Computed values

HSE06 (relaxed in HSE06) predicts that O-site Cl in amorphous Ga-Zn mixed oxide ([Ga]:[Zn] = 2:1) (on a threefold O site with Ga neighbors at 1.87, 1.90 and 1.94 Å in the pristine host, Fermi energy at the conduction band edge, with respect to ½Cl$_{2}$ and ½O$_{2}$) (remark: a learned potential made the glass; not checked against measurements; one site in one model) has a formation energy of the defect in the +1 charge state of 3.06 eV and a formation energy of the defect in the -1 charge state of 3.28 eV.

DD-PBE0 on HSE06 geometries predicts that a H–N defect pair (H$_{\mathrm{i}}$–N$_{\mathrm{i}}$) in 4H-silicon carbide [P6$_{3}$mc] (4H polytype, charge +1, spin 1/2, about Cs symmetry, nucleus: Si with 1 N at 1.75 Å and 3 C at 1.84 to 1.88 Å, 1.75 Å from the atom with the most spin) has a local spin population from Voronoi analysis of -0.001 electrons.

r2SCAN with HSE06 band edges predicts that substitutional H (H$_{\mathrm{C}}$) in cubic diamond (carbon) (remark: an unsure finite-size correction; the host's gap may be too narrow; this method missed its lab check) has a (−2/−1) charge transition level above the VBM of 4.50 eV and a (−2/−1) charge transition level below the CBM of 0.80 eV.

harmonic transition-state theory on rev-vdW-DF2 predicts that OBO* dissociation to BO* + O* at the (10$\bar{1}$5) surface of ruthenium (remark: this method missed its lab check on barriers) has a log10 of the rate constant of the forward reaction in s⁻¹ at 200 °C of 1.5, a log10 of the rate constant of the forward reaction in s⁻¹ at 300 °C of 3.5, a log10 of the rate constant of the forward reaction in s⁻¹ at 400 °C of 4.9 and a log10 of the reverse rate coefficient in s⁻¹ per surface site at 300 °C, for unit coverages of the reacting species of 1.5.